Calculated properties

Task: estimate the r2SCAN + T-matrix and Boltzmann transport result for a Fe interstitial defect (Fe_i) in zincblende GeSi (ordered cell, 1 × 10²⁰ defects per cm³, each with charge +1 and 3 unpaired electrons, no phonon scattering by free carriers) (remark: this method missed its lab check on dopants that give free carriers; leaves out scattering by the defect's spin or reorientation; rough, as its electronic state depends on the k-points; the real, disordered material conducts heat much less well).
Answer: lattice thermal conductivity (T = 300 K, boundary mean free path Λb = 20 nm) 8.16 W/m·K, lattice thermal conductivity (T = 300 K, boundary mean free path Λb = 100 nm) 17.2 W/m·K and lattice thermal conductivity (T = 300 K, boundary mean free path Λb = 1000 nm) 31.3 W/m·K

Task: estimate the r2SCAN result for the B–vacancy complex (B_Be–V_O) in wurtzite beryllium oxide (P6_3mc, #186) (charge +1, atom: B with 3 O at 1.53 Å, part of the defect).
Answer: ground-state q_Bader(B) 0.99 e

Task: estimate the r2SCAN+rVV10//rev-vdW-DF2 result for the reaction AlH(CH3)2I(a) + Cu(a) → AlH(CH3)I(a) + Cu(CH3)(a) on Al/Cu-terminated (001) η2-CuAl (axis setting b < c < a) (remark: this method puts whole depositions too far uphill).
Answer: ΔE of reaction with adsorbates at infinite separation -0.77 eV

Q: What does r2SCAN+rVV10 give for the band of the symmetric N-H stretch of hydrogen-bonded NH2 bonded to Si (one mode per cell) at the reacting site after the step N-H* + Si(nPr)(OMe)3 → N-Si(nPr)(OMe)2* + MeOH on β-phase Si3N4 (0001) surface with areal densities of 6.0 NH2/nm² and 6.0 NH/nm² (1.5 nm² surface cell) (remark: such values missed their lab check in r2SCAN+rVV10; the product may have lower forms)?
A: The harm. freq. is 3469 cm⁻¹ and the vibrational wavenumber in the harmonic approximation with hydrogen exchanged for deuterium is 2508 cm⁻¹.

Q: What does r2SCAN-D4//ωB97X-D3(BJ) give for the gas-phase dissociative electron attachment e⁻ + SbCl2(NEtMe) → SbCl(NEtMe) + Cl⁻ (remark: not checked against measurements)?
A: The thermochemical threshold at 0 K is -0.06 eV.

Task: estimate the r2SCAN+rVV10 result for the reaction Ge-Se + NH3 → Ge-NH2 + H-Se of one molecule with one Ge-Se bond in GeSe in the amorphous state (attack at the Ge of one GeSe3 unit, 2.51 Å bond picked for low final-state energy, leaving Se shared by 2 Ge with a bridging angle of 101°) (remark: this method missed its lab check on reaction energies; a learned potential made the glass; other bonds change too; the attacked bond doesn't fully break).
Answer: overall reaction energy from the free gas molecule and guest-free glass to the product (negative if downhill) 0.61 eV

Q: What does HSE06//r2SCAN+rVV10 give for the reaction HCl(g) → HCl(surface, split or whole) on HCl-treated amorphous HfO2 with 3.3 HCl/nm² adsorbed on a surface that started with 6.7 OH/nm² (1.20 nm² supercell) (remark: not checked against measurements; a rebuilt layer, which a real surface needn't reach; one patch of a glass that a learned potential made)?
A: The interval-averaged reaction energy (coverage from 1.7/nm² to the current coverage) is -0.82 eV.

Task: estimate the r2SCAN on r2SCAN+rVV10 geometries result for one Ar atom in MgAl2O4 in the amorphous state (lowest-energy site in one cell, centered 2.61 Å from the nearest atom of the pristine glass, shortest contact Ar–O 2.78 Å) (remark: not checked against measurements; a learned potential made the glass).
Answer: energy of solution from the gas phase (negative if energetically favourable) 0.83 eV

Q: What does r2SCAN molecular dynamics give for the recoil ejection of AlH from the surface of initially bare Al(111), then modified (added H: 7.3 per nm²) (kick along the outward normal to the group AlH as a whole, which has 2 Al-Al and 3 Al-H bonds to the surface and whose Al lies 1.58 Å below the highest atom, 0.83 nm² cell at 0 K, one trajectory after a recoil of 3.967 eV, the departing fragment being the kicked atoms with any ligands that hung on them, less any that have broken away) (remark: the fragment may still share charge with the slab where its flight was stopped)?
A: The E⊥ of the departing fragment at 10.15 fs is 3.24 eV, the E⊥ of the departing fragment at 21.87 fs is 2.13 eV, the E⊥ of the departing fragment at 37.5 fs is 1.23 eV, the E⊥ of the departing fragment at 55.28 fs is 1.26 eV and the E⊥ of the departing fragment at 72.87 fs is 0.66 eV.

Q: What does harmonic transition-state theory on rev-vdW-DF2 give for the reaction Cu(hfac)(cod)* → Cu(cyclo[CH2CH2CHCHCH2CHCHCH])(hfac)* + H* on Al-terminated θ-CuAl2(001) precovered with 1.6 hfac per nm² (1.83 nm² cell, cod: 1,5-cyclooctadiene, hfac: hexafluoroacetylacetonate) (remark: this method missed its lab check on clean surfaces' barriers; the surface itself rearranges; the layer rearranges into a higher form than its reference, and a lower one may exist; an adsorbed state may be short-lived; it may split as it lands; the barrier may be far too high, as the path may not begin at the reactant's lowest pose; the barrier may be too low, as DFT didn't follow the whole path; may be too fast, as any rise to the separated fragments isn't counted)?
A: The log10 of the forward rate constant in s⁻¹ at 200 °C is -5.7, the log10 of the forward rate constant in s⁻¹ at 300 °C is -2.3 and the log10 of the forward rate constant in s⁻¹ at 400 °C is 0.1.

Q: What does ωB97M-V/C-PCM//B3LYP-D4 give for the hydrolytic cleavage of Si(OH)2F-CH3 (model cluster for low-k SiOCH) at its Si–C bond with the aid of NH3 in aqueous medium (3 added explicit waters, c(etchant) = 1 mol/L, along the associative path) (remark: this method missed its lab check)?
A: The Δ‡G at 25 °C (greatest increase from the reactants or any preceding local minimum) is 155.2 kJ mol⁻¹ and the log10 of the per-bond transition state theory rate in s⁻¹ at 25 °C in 1 M etchant is -14.4.

Q: What does r2SCAN give for an O atom (bonded to 3 In and 1 Zn at 2.01 to 2.34 Å) in amorphous In-Ga-Zn oxide (In:Ga:Zn = 10:1:1) (defect-free, quenched sample 5) (remark: such values missed their lab check; a learned potential made the glass)?
A: The C_Q (e²qQ/h) of ¹⁷O is 2.63 MHz and the asymmetry parameter of the nuclear quadrupole interaction is 0.49.

Task: estimate the r2SCAN result for Mg diffusion within the Σ5 symmetric tilt grain boundary with (210) boundary plane and [001] tilt axis in fcc Cu (remark: this method missed its lab check; may depend on the cell's width).
Answer: Mg interstitial/interstitialcy migration energy, [1-20] direction 1.49 eV

Task: estimate the DLPNO-CCSD(T)/CBS//B3LYP-D4 plus ωB97M-V/SMD solvation result for Si-O bond breaking by HF(aq) plus H3O⁺(aq) in SiO2 modeled as a Si(OSiH3)2F-OSiH3 cluster (associative route in 1 M pre-associated etchant with 3 extra explicit solvent waters) (remark: this method missed its lab check).
Answer: Gibbs energy ΔG at 25 °C of the third intermediate (an adduct) referenced to infinitely separated reactants 53.9 kJ mol⁻¹

Task: estimate the HSE06 result for an Al vacancy near the interface of Al0.25Ga0.75N strained in-plane to the GaN(0001) lattice (in Al0.25Ga0.75N, 1.6 Å from interface 1 (GaN (0001), Ga face, against Al0.25Ga0.75N), 4 N first neighbours) (remark: one site in one model; this method missed its lab check).
Answer: energy of the -1/-2 transition level relative to the valence-band edge of Al0.25Ga0.75N 1.99 eV, depth of the (-1/-2) level below the Al0.25Ga0.75N conduction band minimum 1.73 eV, energy of the -2/-3 transition level relative to the valence-band edge of GaN 2.12 eV, depth of the (-2/-3) level below the GaN conduction band minimum 1.09 eV, energy of the -2/-3 transition level relative to the valence-band edge of Al0.25Ga0.75N 2.32 eV and depth of the (-2/-3) level below the Al0.25Ga0.75N conduction band minimum 1.39 eV

Q: What does r2SCAN on r2SCAN+rVV10 geometries give for a C atom (bonded to 3 H and N; one of 8 alike) of intact adsorbed Ti(NMe2)4 on bare Ge(100), with buckled dimers (p(2×2)) (coverage 0.78 per nm²)?
A: The ground-state partial charge on C from Bader analysis is 0.38 e, the final-state Bader charge of C, including the core-hole charge is -0.74 e, the extra electrons in the adsorbate's Bader volumes with the core hole relative to the ground state (overestimate of charge transfer) is 0.27 and the peak-to-peak variation of the initial-state carbon 1s shift among like atoms is 0.32 eV.

Task: estimate the r2SCAN result for a Zn atom (bonded to 4 O; 3.82 Å from the defect) at interstitial H (charge +1; as a hydroxyl; nearest metals Zn at 2.3 Å, Zn at 2.4 Å, Ga at 2.5 Å, Zn at 2.5 Å and Zn at 2.5 Å) in amorphous Ga-Zn oxide (Ga:Zn = 1:2) (remark: not checked against measurements; a learned potential made the glass; without the cell's charged background, about 0.2 eV higher per unit of positive charge; with the core hole its sign may differ).
Answer: initial-state Zn 1s core-level shift (CLS) from the mean Zn binding energy in the defect-free film 0.34 eV and Zn 1s binding energy shift without final-state effects, relative to the same atom in the absence of the defect 0.06 eV

Q: What does r2SCAN give for interstitial Cd diffusion in ZrB2 (zirconium diboride) (P6/mmm, #191) (remark: not checked against measurements; a lower path may be missing)?
A: The activation energy for migration in the [001] direction is 4.88 eV, the upper bound on the 3D migration barrier is 4.91 eV and the direct interstitial hopping barrier (no intermediate substitutional configuration) is 0.21 eV.

Task: estimate the PBEsol result for the band of the umbrella of CH3 bonded to N (6 modes per cell) at the reacting site after the step O-H* + HfCp(NMe2)3 → O-Hf(NMe2)3* + CpH on Q³ α-cristobalite SiO2(101) surface (4.9 SiOH nm⁻²) (1.6 nm² surface cell) (remark: not checked against measurements; the product may have lower forms; rough, from few k-points).
Answer: in-plane infrared intensity Ix + Iy per cell 31 km/mol

Task: estimate the r2SCAN on HSE06 geometries result for the As–vacancy complex (As_Ge–V_Ge) in rutile germanium dioxide (charge -2, spin 1/2, about C1 symmetry, nucleus: As with 6 O at 1.71 to 1.93 Å, part of the defect, 4.41 Å from the atom with the most spin).
Answer: arsenic-75 quadrupolar coupling constant CQ 72.1 MHz and net unpaired spin inside the atomic Voronoi polyhedron 0.000 electrons

Q: What does HSE06 give for the C–P complex (C_Si–P_Si) in 4H-silicon carbide (P6_3mc, #186) (charge-state-specific ground-state geometry) (remark: not checked against measurements)?
A: The relaxation volume (charge state +1, electron reservoir at the VBM) is -12.7 Å³, the relaxation volume in charge state +1 with the Fermi level at the conduction band minimum is -12.3 Å³, the biaxial strain coefficient of the formation energy ((001) plane, tensile strain positive) in charge state +1, Fermi energy at the valence-band maximum is 301 meV/%, the strain derivative of the defect formation energy for uniaxial stress along [100] (tensile strain positive), charge state +1, EF at the VBM, minimum over defect orientations is 113 meV/% and the maximum strain derivative of the defect formation energy over orientations, uniaxial tension along [100], charge state +1, Fermi level at the VBM is 129 meV/%.

Q: What does rev-vdW-DF2 give for the reaction HCOOH* → HCO* + OH* on Rh(111) precovered with 2.5 Me-amd per nm² (1.57 nm² cell, Me-amd: N,N'-dimethylacetamidinate) (remark: this method missed its lab check on clean surfaces' barriers; the barrier may be too high, as the path starts above the reactants' lowest state; any barrier to entering the layer is left out)?
A: The apparent activation energy relative to the gas-phase reactant is -0.33 eV.

Task: estimate the PW6B95-D3(BJ)//ωB97X-D3(BJ) result for the protonolysis reaction Pt(CH3)(NH2)(CO)2(g) + NH3(g) → Pt(NH2)2(CO)2(g) + CH4(g) (remark: the same calculation in ωB97M-V missed its lab check on transition metals' reaction enthalpies).
Answer: ΔHr(T = 298 K) 2.2 kJ mol⁻¹

Task: estimate the r2SCAN result for an O atom (bonded to 4 Zn; 2.66 Å from the defect) at interstitial H (charge -1; as a hydroxyl; nearest metals Zn at 2.3 Å, Zn at 2.4 Å, Zn at 2.5 Å, Zn at 2.5 Å and Zn at 2.5 Å) in amorphous indium-zinc oxide (1:3 In:Zn) (remark: not checked against measurements; a learned potential made the glass; it may ionize in a larger cell; metals trap two of the electrons, and in HSE06 such forms are almost never as stable as charge +1; without the cell's charged background, about 0.2 eV higher per unit of positive charge; with the core hole its sign may differ).
Answer: initial-state O 1s core-level shift (CLS) from the mean O binding energy in the defect-free film -0.03 eV and O 1s binding energy shift without final-state effects, relative to the same atom in the absence of the defect -0.05 eV

Q: What does PBEsol give for an adsorbed silver cluster of 6 atoms on clean RuAl(110) (putative global minimum, unreacted with the surface) (remark: the same calculation in r2SCAN+rVV10 missed its lab check; a larger cell may hold a lower, longer shape)?
A: The binding energy per atom relative to isolated adatoms (positive = bound) is 0.31 eV, the E_(N−1) + E1 − EN (adsorbed clusters and isolated adatom) is 0.47 eV, the per-atom energy with the bulk metal as zero is -0.01 eV, the average energy per atom needed to remove all atoms of the cluster from the surface to vacuum as free atoms is 3.10 eV, the energy to split into supported clusters of 4 and 2 atoms is 0.64 eV and the energy to split into supported clusters of 3 and 3 atoms is 0.79 eV.

Q: What does r2SCAN on r2SCAN+rVV10 geometries give for a surface Al atom (bonded to F and 4 O, and to I of the adsorbate; 1.9 Å below the adsorbate-free surface's top heavy atom) beside intact adsorbed SiH2I2 on amorphous Al2O3 with 7.2 F atoms/nm² (areal coverage of 0.90 per square nanometer) (remark: one small patch, and a learned potential made the glass; the surface is metastable, as it has a lower form)?
A: The ground-state partial charge on Al from Bader analysis is 2.50 e and the final-state Bader charge of Al, including the core-hole charge is 2.82 e.

Task: estimate the optB88-vdW on rev-vdW-DF2 geometries result for an ordered monolayer of the amine C8H19N (R-NH2 → RNH2*, R = octyl) on theta-TaN(0001) terminated by Ta (areal density 5.38 nm⁻², 2-molecule supercell) (remark: not checked against measurements; the uncoated surface has a lower, rebuilt form).
Answer: per-molecule reaction energy ΔEr (from the uncoated surface and gaseous reactant, ΔEr < 0 favorable) -1.85 eV

Q: What does r2SCAN give for interstitial H near the interface of Al2O3 on cation-terminated In0.5Ga0.5As(001) (0.1 Å into the amorphous Al2O3 from interface 1, the upper cation-terminated (001) face of In0.5Ga0.5As against Al2O3, bonded to 1 O at charge +1, bonded to 1 O at charge -1) (remark: one site in one model; one charge is only metastable; the H stays a proton, with its electrons on the stack's own atoms; its depth differs with its charge; the same calculation in HSE06 missed its lab check)?
A: The energy of the +1/0 transition level relative to the valence-band edge of In0.5Ga0.5As is 0.99 eV and the energy of the +1/-1 transition level relative to the valence-band edge of In0.5Ga0.5As is 0.83 eV.

Q: What does r2SCAN+rVV10 give for an individual S atom on an uncovered TaC(100) substrate?
A: The d(ad–Ta), shortest, most stable site is 2.19 Å, the vertical distance above the outermost atom of the clean surface, at the minimum-energy site is 2.58 Å, the Bader charge at the most stable site is -0.82 e and the absolute Hirshfeld spin moment of the adatom at its most stable site is 0.00 Bohr magnetons.

Q: What does HSE06 on r2SCAN geometries give for interstitial Ni in amorphous Y2O3 (averaged over the lowest-energy site in each cell) (remark: not checked against measurements; a learned potential made the glass; charge or spin leaves the guest in some cells; an electronic state is unsure)?
A: The (1-/0) charge transition level above the VBM is 4.53 eV.

Task: estimate the r2SCAN result for substitutional Ti on the Ga site at the As core of the Lomer edge dislocation in GaAs (gallium arsenide) (F-43m, #216) (Burgers vector 1/2⟨110⟩, line along ⟨110⟩, glide plane (001), core structure: 5/7 ring, one defect per 16.0 Å of line) (remark: this method missed its lab check in Si; may be much too strong, as the cell's other dislocations add to the shear; the crystal between the cell's cores is strongly sheared).
Answer: segregation energy to the dislocation for charge state 0, sign chosen so that positive means attraction 0.48 eV

Q: What does r2SCAN+rVV10 give for an unsupported w-ZnO(0001) film (P6_3mc, 6 cation layers) (2×2 slab, positive and negative faces covered with OH⁻ and H⁺, respectively, at 4 per 36 Å² each) (remark: not checked against measurements; without spin, though a triplet is lower in r2SCAN+rVV10)?
A: The mean cation q_Bader (cation layer 1 from the +P face) is 1.41 e, the mean cation q_Bader (cation layer 2 from the +P face) is 1.29 e, the mean cation q_Bader (cation layer 3 from the +P face) is 1.27 e, the mean cation q_Bader (cation layer 4 from the +P face) is 1.27 e, the mean cation q_Bader (cation layer 5 from the +P face) is 1.27 e and the mean cation q_Bader (cation layer 6 from the +P face) is 0.97 e.